Calculations on orthorhombic GaAsO3 (Pcca, No. 54) with HSE06 yield a computed Eg^dir of 3.25 eV and a computed band gap with SOC of 3.24 eV.
With HSE06, we obtain for triclinic Rb2Ni(H2P2O7)2·2H2O (P-1, No. 2) a computed Eg^dir of 6.27 eV.
With HSE06, we obtain for monoclinic vanadium dioxide (VO2) (C2/c, No. 15) a computed Eg^dir of 2.17 eV.
Calculations on (N2H6)2(N2H5)2(P6O18) (P-1) with HSE06 yield a computed Eg^dir of 6.99 eV and a computed band gap with SOC of 6.99 eV.
With r2SCAN, we obtain for LaCu2PuO2Te2 (P4mm) a computed Eg^dir of 0.48 eV and a computed band gap with SOC of 0.42 eV.
Calculations on triclinic C14H22I2N2O4PtS2 (P-1, No. 2) with r2SCAN+rVV10 yield a computed Eg^dir of 2.75 eV and a computed band gap with SOC of 2.52 eV.
Calculations on LiPm2OsO6 (P21/c) with r2SCAN (remark: 4f levels left out) yield a computed Eg^dir of 1.21 eV and a computed band gap with SOC of 1.08 eV.
With HSE06, we obtain for orthorhombic Ba2HgS3 (Pnma, No. 62) a computed Eg^dir of 2.37 eV, a computed band gap with SOC of 2.34 eV and a computed direct band gap with SOC of 2.34 eV.
Calculations on orthorhombic scandium tantalate (ScTaO4) (Pnc2, No. 30) with HSE06 yield a computed Eg^dir of 5.27 eV, a computed band gap with SOC of 5.26 eV and a computed direct band gap with SOC of 5.26 eV.
Calculations on orthorhombic RbLuHgTe3 (Cmcm, No. 63) with r2SCAN+rVV10 yield a computed Eg^dir of 1.18 eV and a computed band gap with SOC of 0.97 eV.
With r2SCAN, we obtain for monoclinic NaGd2TaO6 (P21/c, No. 14) a computed Eg^dir of 4.66 eV and a computed band gap with SOC of 4.60 eV.
Calculations on monoclinic KCu7CdO2(SeO3)2Cl9 (C2/m, No. 12) with HSE06 yield a computed Eg^dir of 3.01 eV.
Calculations on orthorhombic KTl2AgCl4 (Imma, No. 74) with r2SCAN+rVV10 yield a computed Eg^dir of 3.11 eV and a computed band gap with SOC of 2.54 eV.
Calculations on triclinic C2H7O8P2Yb (P-1, No. 2) with r2SCAN+rVV10 yield a computed Eg^dir of 0.71 eV and a computed band gap with SOC of 0.71 eV.
With HSE06, we obtain for rhombohedral Ac6UO12 (R-3, No. 148) a computed Eg^dir of 3.61 eV, a computed band gap with SOC of 3.38 eV and a computed direct band gap with SOC of 3.40 eV.
Calculations on SnH4 (C2/c) with HSE06 yield a computed Eg^dir of 6.23 eV, a computed band gap with SOC of 5.82 eV and a computed direct band gap with SOC of 6.22 eV.
With r2SCAN+rVV10, we obtain for KAgSn2Cl6 (P1) a computed Eg^dir of 3.25 eV and a computed band gap with SOC of 3.13 eV.
With HSE06, we obtain for rhombohedral Fr2Cu3SnF12 (R-3m, No. 166) a computed Eg^dir of 4.67 eV and a computed band gap with SOC of 4.65 eV.
With HSE06, we obtain for Pu2Cl2F3 (C2/m) a computed Eg^dir of 1.63 eV.
With HSE06, we obtain for tetragonal Ag2SbO4 (P4122, No. 91) a computed Eg^dir of 1.35 eV and a computed band gap with SOC of 1.32 eV.
With HSE06, we obtain for orthorhombic ordered Rb0.5Na2.5P (Immm, No. 71) a computed Eg^dir of 0.52 eV and a computed band gap with SOC of 0.51 eV.
Calculations on C4H2N3O4Rb (P21/c) with HSE06 yield a computed Eg^dir of 5.01 eV and a computed band gap with SOC of 5.01 eV.
Calculations on triclinic C18H32O22Y2 (P-1, No. 2) with HSE06 yield a computed Eg^dir of 3.38 eV and a computed band gap with SOC of 3.38 eV.
With GW (G₀W₀@r2SCAN), we obtain for trigonal Pr2O2(CN2) (P-3m1, No. 164) (remark: 4f levels left out) a computed Eg^dir of 5.56 eV, a Z_VBM of 0.78 and a Z factor at the conduction band edge of 0.85.